Formula & Symmetry & Case & Theory & Remark & Result & expt. \\
\hline
NiFe & - & (101)-cut slab, slab thickness ca. 10 Å, Miller indices {111} in the underlying cubic lattice, Al substitution at the outermost Fe positions & r2SCAN meta-GGA & - & work function φ 4.73 eV & - \\
Li2ZnSi3 (11-20) & P3m1 & slab thickness = 6.1 Å & DFT (PBE) & - & surface energy γ 0.76 J/m2 & - \\
MnP-type NiSi & Pnma & (100) surface, 7.8 Å film & DFT (PBEsol) & - & work function φ 4.90 eV & NiSi (Pnma): work function = 4.82 eV \\
YLuO3 & P3m1 & (11-20) surface, 7.2 Å film & revPBE & doubtful: it includes the strain energy of another functional's geometry & surface energy γ 1.32 J/m2 & - \\
greenockite (cadmium sulfide) & - & Au incorporated on the Cd sublattice (Au(Cd)), 1 in every 18 substituted & BLYP & doubtful & net spin magnetic moment per cell 0.329 μB; maximum local spin moment 0.085 μB & - \\
InGaO3 & R32 & F incorporated on the O sublattice (F(O)) (next to 2 Ga), 1 in every 24 substituted & PBEsol+D3(BJ) & - & calculated largest Eg near the Fermi energy 1.368 eV; calculated occupied-unoccupied gap 0.000 eV & undoped InGaO3 (β-Ga2O3 type, C2/m): band gap = 3.3 eV (approximate) \\
sodium orthothioborate (Na3BS3) & C2/c & - & LDA+SOC & - & hole eff. mass (directional harmonic avg.) 1.780 mₑ & - \\
YBiAlGaO6 & R3 & - & MACE-MPA-0 (machine-learned potential) & - & bulk modulus B0 134 GPa & - \\
RuCoSi2Sb2 & R3m & - & SevenNet-l3i5 (machine-learned potential) & - & lowest optical phonon frequency at Γ (imaginary shown as negative) 75.69 1/cm & - \\
β-silicon nitride (0001) & - & slab thickness = 7.3 Å & DFT (PBE) & - & electron affinity χ 3.85 eV & Si3N4 (amorphous): electron affinity = 2.1 eV \\
WGeSi & I4mm & Al incorporated on the Ge sublattice (Al(Ge)), 20% Al-doped & DFT (PBEsol) & - & lattice parameter along the a axis 3.246 Å; c-axis length 8.044 Å; average of the 10 shortest interatomic distances from the doping site 2.663 Å; relative change in mean atomic volume -0.002 % & - \\
K2TaNbO6 & Fm-3m & Ru substituting for Ta, 1 in 4 & DFT (PBE) & - & lattice parameter along the a axis 8.030 Å; average of the 6 shortest interatomic distances from the doping site 1.991 Å; relative change in mean atomic volume -0.897 % & - \\
hexagonal sodium antimonide (0001) & P63/mmc & slab thickness = 9.5 Å & HSE06 hybrid DFT & - & calculated Eg^dir 1.158 eV & bulk Na3Sb (α, P63/mmc): band gap = 1.1 eV \\
Hf2CN & P-1 & Ta incorporated on the Hf sublattice (Ta(Hf)) (next to 2 C and 4 N), 1 in every 16 substituted & DFT (PBEsol) & - & mean density of states in a window of roughly ±0.4 eV centred on EF 0.231 states/eV per atom & - \\
VNb2TaO8 & Cmm2 & neutral vacancy on the Nb sublattice (v(Nb)) (site 2 of 2), 24-atom cell, chemical potentials of the pure elements & r2SCAN meta-GGA & - & energy of formation 4.18 eV & - \\
Nb2CO & R-3m & neutral N interstitial, 28-atom cell, from the pure elements & DFT (PBE) & doubtful: it includes the strain energy of another functional's geometry & energy of formation 0.55 eV & - \\